Simulation summary

Compound, Symmetry, Case, Theory, Result
NbSSe, -, nanosheet, GFN1-xTB (tight binding), "near-Fermi-level density of states (DOS, window half-width ≈ 0.2 eV) 1.535 states/eV per atom; mean in-plane stiffness (2D Young's modulus) 38.32 N/m"
PbCu2, I4/mmm, -, DFT-r2SCAN, "near-Fermi-level density of states (DOS, window half-width ≈ 0.2 eV) 0.394 states/eV per atom; ⟨v_F⟩ 9.601 10⁵ m/s"